According to DFT (LDA), rock-salt NbC (Fm-3m) has an elastic stiffness constant C44 of 185.8 GPa, a S-wave velocity of the polycrystalline material of 5.346 km s⁻¹ and a Debye temperature derived from elastic moduli of 795.1 K. As measured, NbC (Fm-3m) has a C44 of 150 GPa (rock salt, single crystal) and a Debye temperature of 742 K (from elastic constants, per gram-atom of alloy). At the MACE-MPA-0 (machine-learned potential) level, ZnPd2Lu4Mg (R-3m) shows an elastic stiffness constant C44 of 23.80 GPa. At the PET-OMat-S (machine-learned potential) level, Na6SiS (P-6m2) shows an elastic stiffness constant C44 of 7.19 GPa. According to DFT-PBEsol, fcc Cu has an elastic stiffness constant C44 of 91.68 GPa, a Voigt-Reuss-Hill Poisson ratio ν_VRH of 0.342, an isotropic aggregate VP of 5.139 km s⁻¹, a S-wave velocity of the polycrystalline material of 2.518 km s⁻¹ and a Debye temperature derived from elastic moduli of 373.7 K. In the lab, it shows a C44 of 75.5 GPa (fcc, single crystal, 298 K), a Poisson's ratio of 0.33 (fcc, polycrystal), a longitudinal speed of sound of 4660 m/s (ultrasonic), a transverse speed of sound of 2.33 km/s (293 K, ultrasonic) and a Debye temperature of 315 K (fcc). According to PET-OMat-S (machine-learned potential), ScRuFe2O6 (R3) has an elastic stiffness constant C44 of 74.64 GPa. According to MACE-MPA-0 (machine-learned potential), Al9Ni (P-6m2) has an elastic stiffness constant C44 of 10.98 GPa, a Voigt-Reuss-Hill Poisson ratio ν_VRH of 0.390, an isotropic aggregate VP of 5.796 km s⁻¹, a S-wave velocity of the polycrystalline material of 2.462 km s⁻¹ and a Debye temperature derived from elastic moduli of 331.0 K. At the rigid-ion Morse (force field) level, CoZnO2 (P3m1) shows an elastic stiffness constant C44 of 41.36 GPa, a Voigt-Reuss-Hill Poisson ratio ν_VRH of 0.376, an isotropic aggregate VP of 5.740 km s⁻¹, a S-wave velocity of the polycrystalline material of 2.563 km s⁻¹ and a Debye temperature derived from elastic moduli of 378.2 K. According to PET-OMat-S (machine-learned potential), Fe2BiTiO6 (R3) has an elastic stiffness constant C44 of 23.51 GPa.